r²SCAN run on aluminium selenate (R-3) finished: theoretical band gap = 4.36 eV
HSE06 run on lithium orthozirconate (Cmcm) finished: theoretical band gap = 6.10 eV
DD-r²SCANH with spin-orbit coupling run on Cu2BeSnSe4 (I-4) finished: theoretical band gap = 1.10 eV
r²SCAN run on pyrochlore holmium tin oxide (remark: 4f levels left out) finished: theoretical band gap = 3.59 eV
HSE06 run on TiSn3O8 (Immm) finished: theoretical band gap = 3.76 eV
HSE06 run on Tb4RuTe (Pnma) (remark: 4f levels left out) finished: theoretical band gap = 0.00 eV
HSE06 run on Sc3BO6 (Cmc21) finished: theoretical band gap = 5.68 eV
G0W0 with spin-orbit coupling run on NbSiO4 (Pmmn) finished: theoretical band gap = 2.48 eV
r²SCAN0 run on Ba5Si8O21 (C2/c) finished: theoretical band gap = 7.39 eV
HSE06+D3 run on diarsenic triselenide (Pnma) finished: theoretical band gap = 1.19 eV [measured: As2Se3 (amorphous): optical gap 1.76 eV (300 K, liquid quenched)]
r²SCANh run on RaSr3Zr4O12 (P4/mmm) finished: theoretical band gap = 4.64 eV
DD-r²SCANH with spin-orbit coupling run on Sr4Cu2O7 (Cmmm) finished: theoretical band gap = 2.86 eV